First-principles data

Calculations on BaMgSe2 in R-3m (at a pressure of 4 GPa) with MACE-MPA-0 (machine-learned potential) yield a cell volume per atom of 26.4 Å³/atom.
Calculations on TiV2NbO8 in Pmmm (at 5 GPa) with AM05+U yield a D(E) averaged from about 0.4 eV below to about 0.4 eV above E_F of 0.203 states/eV per atom, a DOS spin polarization near E_F of 74.89 % and a largest atomic spin magnetic moment of 1.387 μ_B.
Calculations on MgHgIn4S8 in F-43m with GLLB-SC yield a harmonic mean of the directional hole effective masses of 1.245 m_e.
Calculations on Co3Pd in Imm2 (-2% uniaxial strain along [100]) with PBEsol yield a total magnetic moment per atom of 1.36 μB per atom.
Calculations on ordered InP0.8Sb0.2 in Imm2 with PBE yield a density of 4.826 g/cm3, an average nearest-neighbor distance ⟨d_NN⟩ of 2.606 Å, a unit-cell edge length a of 4.304 Å, a cell length b of 21.55 Å, a cell parameter along the c axis of 6.081 Å and a mean distance d_avg of the 4 nearest atoms from the In site of 2.640 Å.
With LDA, we obtain for ordered K0.5Li0.5Te in P63/mmc (remark: doubtful: it includes the strain energy of another functional's geometry) a formation energy of -0.66 eV atom⁻¹.
With PBEsol, we obtain for ScMn4Al8 in I4/mmm a D(E) averaged from about 0.4 eV below to about 0.4 eV above E_F of 0.660 states/eV per atom.
Calculations on Ge4S2SeTe in Pm (biaxially strained by +2% in the (001) plane, cell otherwise fixed) with rev-vdW-DF2 yield an average nearest-neighbor distance ⟨d_NN⟩ of 2.532 Å, a minimum first-shell coordination distance d_min of Te of 2.805 Å and a longest Te bond length in the first coordination shell of 3.376 Å.
With PET-MAD-S 1.6+D3(BJ) (machine-learned potential), we obtain for layered hexagonal AlN in P63/mmc an energy difference ΔE with respect to the wurtzite phase of 93.22 meV atom⁻¹.
Calculations on GaAlAsP in Pmm2 (at a pressure of 1.5 GPa) with PBEsol yield a cell volume per atom of 21.1 Å³/atom.
Calculations on a freestanding sheet of W2MoSe6 with PBE yield a conduction band minimum below the vacuum level of 3.53 eV.
In experiments on FeB (Pnma), the saturation moment per atom is 0.56 μB (FeB type, bulk magnetic measurements). Calculations on beta-iron monoboride in Pnma with PBE yield a total magnetic moment per atom of 0.58 μB per atom.
Calculations on Ru2Ni2SiGe3 in Pm with PBEsol (remark: doubtful) yield a D(E) averaged from about 0.2 eV below to about 0.2 eV above E_F of 0.212 states/eV per atom.
With r2SCAN, we obtain for HfTi2VO8 in Pm ([100] axis strained by +2.4%, remaining dimensions unchanged) a largest atomic spin magnetic moment of 0.787 μ_B, an elastic strain energy of 5.037 meV atom⁻¹ and a tension-positive uniaxial stress of 6.132 GPa.
With PBEsol, we obtain for titanium monosilicide in Cmmm (+3% isotropic strain within the (001) plane) a lowest q = 0 optical phonon frequency ν_opt (minus sign if imaginary) of 139.6 cm⁻¹.
In experiments on SiS2 (Ibam), the density is 2020 kg/m³, or 2.02 g/cm³ (298 K). With PBEsol, we obtain for SiS2 in P3121 a density of 2.432 g/cm3, an average nearest-neighbor distance ⟨d_NN⟩ of 2.143 Å, a unit-cell edge length a of 5.680 Å, a cell parameter along the c axis of 6.759 Å and a mean distance d_avg of the 2 nearest atoms from the S site of 2.146 Å.